Computed values

According to DFT-r2SCAN, an Al vacancy close to the SiO2/Al0.25Ga0.75N interface for the two polar orientations of Al0.25Ga0.75N (3.1 Å into the Al0.25Ga0.75N from interface 1, the metal face, (0001), of Al0.25Ga0.75N against SiO2, site bonded to 4 N) (remark: one site in one model; includes a wider rearrangement of the stack; not converged with the cell's size; the same calculation in HSE06 missed its lab check) has a -2/-3 CTL relative to the Al0.25Ga0.75N VBM of 1.67 eV.